{"compound": "Ga2TeS4", "space_group": "C2/m", "method": "LDA", "hole conductivity effective mass (directional harmonic mean) [m_e]": 0.480}
{"compound": "Ga₅AlAs₃Sb₃", "space_group": "Pm, monoclinic", "system": "Fe incorporated on the Ga sublattice (Fe_Ga) (site 3 of 5), 1 of 10 replaced", "method": "PBEsol", "remark": "doubtful: the moment doesn't fit the electron count, so bands are partly filled on this k-mesh", "total spin moment per cell [Bohr magnetons]": 3.212, "max. atomic spin moment m_s [Bohr magnetons]": 2.622}